Calculated properties

water-solvated [Si(C2O4)2(H2O)2] complex, octahedral, singlet, ligand bound by 4 carboxyl O; ligand, in any protonation state: oxalate by ωB97M-V/SMD//B3LYP-D4 with no outer waters -> intrinsic atomic orbital charge on Si 1.88 e, mean intrinsic atomic orbital charge per oxalate ligand -1.23 e, mean intrinsic atomic orbital charge per water ligand 0.28 e, intrinsic atomic orbital charge on the most positive H 0.472 e
[SiF5(H2O)]- in aqueous media, S = 0 state in an octahedral environment by ωB97M-V/SMD//B3LYP-D4 with no outer waters -> intrinsic atomic orbital charge on Si 2.03 e, mean intrinsic atomic orbital charge per F ligand -0.65 e, intrinsic atomic orbital charge on the water ligand 0.20 e, intrinsic atomic orbital charge on the most positive H 0.442 e
water-solvated [Si(C3H2O4)(C3H3O4)(OH)(H2O)2] complex, octahedral, singlet, ligand bound by 3 carboxyl O, protonated at carboxyl O; ligand, in any protonation state: malonate by ωB97M-V/SMD//B3LYP-D4 with no outer waters -> intrinsic atomic orbital charge on Si 1.84 e, intrinsic atomic orbital charge on the C3H3O4 ligand -0.44 e, intrinsic atomic orbital charge on the C3H2O4 ligand -1.23 e, mean intrinsic atomic orbital charge per water ligand 0.18 e, intrinsic atomic orbital charge on the hydroxide ligand -0.53 e, intrinsic atomic orbital charge on the most positive H 0.452 e
water-solvated [Si(H3SiO4)(OH)3] complex, tetrahedral, singlet, ligand bound by 1 O, protonated at O ×3; ligand, in any protonation state: silicate by ωB97M-V/SMD//B3LYP-D4 with no outer waters -> intrinsic atomic orbital charge on Si 1.97 e, intrinsic atomic orbital charge on the H3SiO4 ligand -0.51 e, mean intrinsic atomic orbital charge per hydroxide ligand -0.49 e, intrinsic atomic orbital charge on the most positive H 0.428 e
[Si(C2O4)(OH)3]- in aqueous media, trigonal bipyramidal, singlet, ligand bound by 2 carboxyl O; ligand, in any protonation state: oxalate by ωB97M-V/SMD//B3LYP-D4 with no outer waters -> intrinsic atomic orbital charge on Si 1.90 e, intrinsic atomic orbital charge on the oxalate ligand -1.33 e, mean intrinsic atomic orbital charge per hydroxide ligand -0.52 e, intrinsic atomic orbital charge on the most positive H 0.411 e
water-solvated [Si(C4H5O6)(OH)3] complex, tetrahedral, singlet, ligand bound by 1 alcohol O, protonated at alcohol O and carboxyl O ×2; ligand, in any protonation state: L-tartrate by ωB97M-V/SMD//B3LYP-D4 with no outer waters -> intrinsic atomic orbital charge on Si 1.95 e, intrinsic atomic orbital charge on the L-tartrate ligand -0.49 e, mean intrinsic atomic orbital charge per hydroxide ligand -0.49 e, intrinsic atomic orbital charge on the most positive H 0.437 e
aqueous [Si(C2O4)(OH)4]²⁻, octahedral, singlet, ligand bound by 2 carboxyl O; ligand, in any protonation state: oxalate by ωB97M-V/SMD//B3LYP-D4 with no outer waters -> intrinsic atomic orbital charge on Si 1.82 e, intrinsic atomic orbital charge on the oxalate ligand -1.47 e, mean intrinsic atomic orbital charge per hydroxide ligand -0.59 e, intrinsic atomic orbital charge on the most positive H 0.383 e